Calculated properties

| compound | system | functional | remark | minimum Si–N bond length [angstrom] | distance from Si to its farthest bonded N neighbor [angstrom] | silicon–iodine bond distance to the adsorbate [angstrom] |
|---|---|---|---|---|---|---|
| clean β-Si$_{3}$N$_{4}$(0001) surface | surface Si atom (bonded to 3 N, and to I of the adsorbate; 0.3 Å below the adsorbate-free surface's top heavy atom) beside reacted SiH2I2 (split into H2ISi (on N and Si) and I (on Si)), areal coverage of 0.67 per square nanometer | r²SCAN+rVV10 | the surface is metastable, as it has a lower form; other products may be lower | 1.61 | 1.78 | 2.68 |